Q: What does PBEsol give for AgLiTe (Pnma)?
A: The formation enthalpy is -0.45 eV/atom.

Q: What does PBEsol give for Ga4NP2As (#160)?
A: The formation enthalpy is -0.22 eV/atom.